At the PBE level, Sr2Mn3FeAs4 (P3m1) shows a largest atomic moment of 3.49 μB, a magnetisation of 0.05 T, a size of the spin polarisation at Fermi level of 29 % and a lead of parallel spins over the best other order of -207 meV per magnetic atom.
According to r2SCAN, K3MoO4F (R3m) has a density of 3.01 g/cm³, an energy above competing phases of 14 meV/atom and a cohesive energy of 4.68 eV/atom.
At the HSE06 level, K6MoPO6F5 (P3m1) shows a calculated band gap of 4.7 eV.
According to r2SCAN, MnFe6PtN2 (P4/mmm) has a net magnetic moment of 2.0 μB/atom.
At the r2SCAN level, Mn2Ni2CuGa (I4mm) shows a net magnetic moment of 1.5 μB/atom.
According to r2SCAN+U, RbFe2F7 (I4/mmm) has a largest atomic moment of 3.86 μB, a magnetisation of 0.00 T and a lead of parallel spins over the best other order of -81.9 meV per magnetic atom.
According to r2SCAN, Mn4Ni5Be (P4/mmm) has a density of 7.74 g/cm³, an energy above competing phases of 17 meV/atom, a cohesive energy of 4.31 eV/atom and a states at Fermi level of 0.14 per eV per atom.
According to r2SCAN, Sc2CBr (P63/mmc) has a net magnetic moment of 0.0 μB/atom.
According to r2SCAN+U, CsFeF4 (P4/mmm) has a strain at the best match to Fe(001) that keeps its symmetry of 2.7 %.
At the r2SCAN+U level, Cr3MoO6 (R-3) shows a largest atomic moment of 2.43 μB, a magnetisation of 0.00 T and a lead of parallel spins over the best other order of -126 meV per magnetic atom.
According to r2SCAN, SrZn(CO3)2 (P-4n2) has an energy above competing phases of 49 meV/atom.
According to r2SCAN, NaMn2AlO4 (I-42m) has a largest atomic moment of 3.94 μB, a magnetisation of 0.00 T and a lead of parallel spins over the best other order of -116 meV per magnetic atom.